Computed values

When Cl on O's site in amorphous InGaZnO4 (cooled at 3 K/ps) (at an O site originally bonded to Ga at 1.87 Å, Zn at 2.06 Å, In at 2.12 Å) is calculated with HSE06 (relaxed in HSE06) (remark: a learned potential made the glass; not checked against measurements; one site in one model), the (-1/+1) charge transition level below the CBM is -0.73 eV. We ran CCSD(T)//ωB97X-D3(BJ) on the gas-phase dissociative electron attachment e⁻ + S(OH)(OiPr) → S(OiPr) + OH⁻ (remark: not checked against measurements) and found that its thermochemical reaction threshold ΔE(0 K) is 1.30 eV. When the gas-phase reaction SiI3OC(CH3)(CHC(CH3)(O)) → CH3CCC(CH3)O + SiI3OH is calculated with PBE0-D3(BJ) (remark: the same calculation in ωB97M-V missed its lab check on main-group barriers), the ΔH‡ at 298 K for one step is 314.3 kJ mol⁻¹ and the activation entropy of an individual reaction step at 298 K and 1 bar is 34 J/(mol K). We ran DFT-HSE06 on a vacant Si site near the SiO2/Si(001) interface (structural model 3) (3.4 Å from interface 1 on the Si side) (remark: one site in one model; a nearby site is lower; a lower state of another sort isn't counted; includes a wider rearrangement of the stack; this method missed its lab check) and found that its energy of the 0/-1 charge transition level above the valence-band maximum of silicon is 0.91 eV.